Computed values

r²SCAN+rVV10 gives the (10-10) surface of Zr3FeAl3Si2 (P-62m) (5.7 Å film) a surface formation energy of 1.84 J m-2.